{"formula": "Rb2Mn2O3", "sg": "P21/c", "case": "temperature: 300", "xc": "Boltzmann equation in PET-OMat, on a structure that the potential relaxed and DFT didn't", "coherence fraction κC/κL at 300 K (MLIP, BTE) [%]": 17.00, "4ph share of the total scattering rate of heat-carrying phonons at 300 K (phonon BTE with an ML potential) [%]": 22.0, "thermal-conductivity-weighted median phonon mean free path at 300 K from the BTE with a machine-learning interatomic potential [nm]": 11.3, "κL along a at 300 K (MLIP, BTE) [W/mK]": 1.74, "lattice thermal conductivity along the b axis at 300 K from the Boltzmann transport equation with a machine-learning potential [W/mK]": 1.69, "lattice thermal conductivity along [001] at 300 K obtained by solving the BTE with MLIP force constants [W/mK]": 1.42}
{"formula": "CuPt-ordered Ga0.5Al0.5As", "case": "temperature: 300", "xc": "Boltzmann equation in r2SCAN", "mean phonon thermal conductivity at 300 K calculated with the r2SCAN functional [W/mK]": 42.8, "r2SCAN BTE phonon thermal conductivity κph in the direction of poorest heat conduction at 300 K [W/mK]": 38.16, "max-to-min anisotropy ratio of the phonon thermal conductivity at 300 K from r²SCAN BTE calculations": 1.18, "average relative linewidth ⟨Γ/ω⟩ at 300 K from the r2SCAN phonon Boltzmann equation [%]": 0.32, "proportion of κL due to wave-like phonon tunnelling at 300 K (Boltzmann equation, r2SCAN) [%]": 0.14, "lab value": "Ga0.5Al0.5As (alloy, F-43m): thermal conductivity = 11 W/(m K) (alloy)"}